Task: estimate the r2SCAN+D3(BJ) result for Rb2TeO2F4 [I4/m].
Answer: V/N 18.3 Å^3/atom

Q: What does DFT (r2SCAN) give for MgPd5 [Cmmm]?
A: The V/N is 15.1 Å^3/atom.

Q: What does DFT (PBEsol) give for ordered In0.6Al0.4P0.6Sb0.4 [Imm2]?
A: The V/N is 26.4 Å^3/atom.

Task: estimate the DFT (PBEsol) result for MgHf4InN2 [P-6m2].
Answer: V/N 16.7 Å^3/atom